Simulation summary

Al(CH₃)₂* + MoF₅* → Al(CH₃)₂F* + MoF₄* on Mo(110) by harmonic transition-state theory on rev-vdW-DF2 (remark: this method missed its lab check on barriers; a pose with a barely broken bond is lower; only an estimate, as no saddle converged) => base-10 logarithm of the per-site reverse rate constant in s⁻¹ at 300 °C and unit coverages 4.0